Task: estimate the r2SCAN+rVV10 result for C₄H₆N₆O₆ (P1̄, no. 2).
Answer: energy above the ground-state hull 493 meV atom⁻¹, atomization energy per atom 4.40 eV atom⁻¹ and calculated density 1.93 g cm⁻³